According to HSE06 on r2SCAN geometries, an O atom (bonded to 1 In and 2 Ga; 3.13 Å from the defect) at an O vacancy holding two H (charge 0; as two H on metals; the missing O was bonded to 3 In and 1 Ga; nearest metals Ga at 1.9 Å, In at 2.3 Å, In at 2.4 Å, In at 2.8 Å and In at 3.6 Å) in low-density non-crystalline InGaZnO4 (mass density 5.53 g/cm³) (remark: such values missed their lab check; a learned potential made the glass; includes a lasting rearrangement of the glass) has an oxygen-17 quadrupolar coupling C_Q of 4.45 MHz.